DFT results

According to r2SCAN, the (1 1 0) surface of alpha-V$_{2}$C has a surface energy of 3.34 J/m2.

According to r2SCAN, the (1 1 0) surface of Ba$_{5}$Ru$_{2}$O$_{11}$ (C2/c, No. 15) (remark: perhaps lowered by a distortion) has a surface energy of 0.82 J/m2.

According to r2SCAN, the (100) surface of C15 CaPd2 (Fd-3m) has a surface energy of 1.23 J/m2.

At the r2SCAN level, the (1 0 0) surface of Zn$_{2}$MgTe$_{3}$ (Imm2, No. 44) shows a surface energy of 0.33 J/m2.

At the r2SCAN level, the (3 1 1) surface of NbSr$_{6}$O$_{8}$ (Fm$\bar{3}$m, No. 225) (remark: may be polar) shows a surface energy of 0.76 J/m2.

According to r2SCAN, the (2 1 0) surface of ordered Mg$_{0.75}$Zn$_{0.25}$Te (Pmn2$_{1}$, No. 31) has a surface energy of 0.32 J/m2.

According to r2SCAN, the (2 0 $\bar{1}$) surface of RuNiLaSrO$_{6}$ (Cm, No. 8) (remark: may be polar) has a surface energy of 1.42 J/m2.

According to r2SCAN+rVV10, the (1 5 0) surface of ordered HgTe$_{0.8}$S$_{0.2}$ (Imm2, No. 44) has a surface energy of 0.30 J/m2.

At the r2SCAN+rVV10 level, the (2 2 1) surface of antiperovskite InLa$_{3}$O shows a surface energy of 1.23 J/m2.

According to r2SCAN, the (001) surface of Ni3Si (I4/mmm) (no spin) has a surface energy of 2.38 J/m2.

At the r2SCAN level, the (0 0 1) surface of NbTiRbO$_{5}$ (Pnma, No. 62) shows a surface energy of 0.29 J/m2.

According to r2SCAN, the (1 1 0) surface of Zr$_{3}$Hf$_{6}$O (Cmc2$_{1}$, No. 36) has a surface energy of 2.00 J/m2.

At the r2SCAN+rVV10 level, the (1 3 1) surface of AuCs$_{4}$ (Cmmm, No. 65) shows a surface energy of 0.17 J/m2.

According to r2SCAN, the (1 0 3) surface of InHf$_{2}$ (I4/mcm, No. 140) has a surface energy of 1.59 J/m2.

According to r2SCAN+rVV10, the (102) surface of MgCd2ZnTe4 (I-4) has a surface energy of 0.41 J/m2.

At the r2SCAN level, the (01$\bar{1}$2) surface of Ga$_{2}$Sr$_{3}$O$_{6}$ (R$\bar{3}$, No. 148) shows a surface energy of 1.06 J/m2.